HfNb3Se2 [Cm]
functional: r2SCAN+rVV10
density: 8.57 g/cm³
energy above competing phases: 30 meV/atom
cohesive energy: 6.15 eV/atom
states at Fermi level: 0.35 per eV per atom

Hf16Ni31InAl16 [I-43m]
functional: DFT-r2SCAN
density: 9.70 g/cm³
cohesive energy: 5.38 eV/atom
states at Fermi level: 0.687 per eV per atom

Hf2FeIr5B2 [P4/mbm]
functional: DFT-r2SCAN
density: 17.13 g/cm³
energy above competing phases: 70 meV/atom
cohesive energy: 7.30 eV/atom
states at Fermi level: 0.30 per eV per atom

HfPt5Sb2 [I4/mmm]
functional: DFT-r2SCAN
density: 14.02 g/cm³
energy above competing phases: -6 meV/atom
cohesive energy: 5.78 eV/atom
states at Fermi level: 0.20 per eV per atom

Na7AgTe4 [P-43m]
functional: r2SCAN+rVV10
density: 3.57 g/cm³
energy above competing phases: 34 meV/atom
cohesive energy: 2.71 eV/atom

Mn4Fe3CuAs4 [Pm]
functional: DFT-r2SCAN
density: 7.05 g/cm³
energy above competing phases: 80 meV/atom
cohesive energy: 3.74 eV/atom
states at Fermi level: 0.34 per eV per atom

KIn2AsSe2 [R3m]
functional: r2SCAN+rVV10
density: 4.49 g/cm³
energy above competing phases: 220 meV/atom
cohesive energy: 3.09 eV/atom
states at Fermi level: 0.35 per eV per atom

Mn2GeTe4 [Pnma]
functional: r2SCAN+rVV10
density: 5.73 g/cm³
energy above competing phases: 36 meV/atom
cohesive energy: 3.32 eV/atom
states at Fermi level: 0.11 per eV per atom